At the DFT (PBE) level, ordered In0.5Ga0.5N (space group Cm, #8) (+1.6% uniaxial strain along [100]) (remark: doubtful: the gap is so narrow that the bands may be inverted) shows a hole effective mass (harmonic mean over directions) of 0.126 mₑ.
At the DFT (PBE) level, SnHfSi2O8 (space group P2, #3) (-1% biaxial strain in the (010) plane) (remark: doubtful) shows a hole effective mass (harmonic mean over directions) of 2.658 mₑ.
According to DFT (PBEsol), YGaIn2N4 (space group Pm, #6) (+2% uniaxial strain along [001], other dimensions held) (remark: doubtful) has a hole effective mass (harmonic mean over directions) of 1.892 mₑ.
According to r²SCAN+D3(BJ), PHF2 (space group P2_12_12_1, #19) (-2.25% biaxial strain in the (001) plane) has a hole effective mass (harmonic mean over directions) of 0.999 mₑ, a strain energy of 2.510 meV atom⁻¹ and a mean in-plane normal stress in the tension-positive convention of -0.864 GPa.
At the mBJ level, Sn3SO6 (space group P21/m) (remark: doubtful) shows a hole effective mass (harmonic mean over directions) of 2.064 mₑ.
At the PBE+D3(BJ) level, ZrHf2S6 (space group C2/m, #12) (+1.5% biaxial strain in the (001) plane) shows a hole effective mass (harmonic mean over directions) of 0.671 mₑ, a strain energy of 4.726 meV atom⁻¹ and a mean in-plane normal stress in the tension-positive convention of 2.375 GPa.
According to PBE+SOC, argutite (GeO2) (at 6 GPa) has a hole effective mass (harmonic mean over directions) of 1.225 mₑ.
At the DFT (r2SCAN) level, HgNa2F4 (space group I4/mmm, #139) (at 2 GPa) shows a hole effective mass (harmonic mean over directions) of 0.829 mₑ.
At the MS2 level, BaAl2HfO6 (space group P4/mmm) shows a hole effective mass (harmonic mean over directions) of 1.909 mₑ.
At the DFT (PBEsol) level, GeSi4C5 (space group I-4m2) shows a hole effective mass (harmonic mean over directions) of 0.462 mₑ.
At the DFT (PBEsol) level, Nb2Pd3Se8 (space group Pbam, #55) (+2% biaxial strain in the (001) plane) (remark: doubtful) shows a hole effective mass (harmonic mean over directions) of 1.096 mₑ.
At the SCAN level, Sb2O5 (space group P2_1/c, #14) shows a hole effective mass (harmonic mean over directions) of 1.165 mₑ.
According to DFT (PBE), FeBi2ScO6 (space group R3, #146) (remark: doubtful) has a hole effective mass (harmonic mean over directions) of 2.922 mₑ.
At the DFT (LDA) level, PbCdSTe (space group R3m, #160) (on the lattice of CdHgSTe) shows a hole effective mass (harmonic mean over directions) of 0.685 mₑ.
According to PBE+D3(BJ), ordered WS0.5Se1.5 (space group Pmn2_1, #31) (-2.25% biaxial strain in the (001) plane) has a hole effective mass (harmonic mean over directions) of 0.931 mₑ, a strain energy of 16.09 meV atom⁻¹ and a mean in-plane normal stress in the tension-positive convention of -6.092 GPa.
According to DFT (PBEsol), GeSiN2O (space group P2_1, #4) (-1.5% biaxial strain in the (100) plane) (remark: doubtful) has a hole effective mass (harmonic mean over directions) of 1.978 mₑ.
At the r²SCAN+D4 level, alpha-quartz SiO2 (remark: doubtful) shows a hole effective mass (harmonic mean over directions) of 3.196 mₑ.
At the DFT (PBE) level, MgZn4O5 (space group R-3m) (+1.12% shear strain between [0001] and [11-20]) shows a hole effective mass (harmonic mean over directions) of 1.114 mₑ, a strain energy of 0.227 meV atom⁻¹ and a τ of 0.637 GPa.
At the DFT (PBE) level, ordered Zr0.5Ti0.5O2 (space group P-4m2, #115) (at 2 GPa) (remark: doubtful) shows a hole effective mass (harmonic mean over directions) of 1.191 mₑ.
According to DFT (PBEsol), YAlN2 (space group R-3m) has a hole effective mass (harmonic mean over directions) of 0.442 mₑ, a Voigt–Reuss–Hill shear modulus of 109.9 GPa, an aggregate Young's modulus Y (VRH) of 278.1 GPa, an elastic constant C11 of 357.3 GPa and an elastic constant C12 of 130.9 GPa.
At the rVV10 level, PtZrS4 (space group C2/m, #12) (+1.6% uniaxial strain along [001], other dimensions held) shows a hole effective mass (harmonic mean over directions) of 0.835 mₑ, a strain energy of 1.560 meV atom⁻¹ and a uniaxial stress (+ tensile, − compressive) of 1.442 GPa.
At the DFT (r2SCAN) level, ordered AlP0.75As0.25 (space group Cm, #8) shows a hole effective mass (harmonic mean over directions) of 0.336 mₑ.
According to DFT (PBEsol), CuLiIBr (space group P3m1, #156) (remark: doubtful) has a hole effective mass (harmonic mean over directions) of 0.580 mₑ.
According to DFT (PBE), Lu3CuS3Te2 (space group P-62m) has a hole effective mass (harmonic mean over directions) of 0.664 mₑ.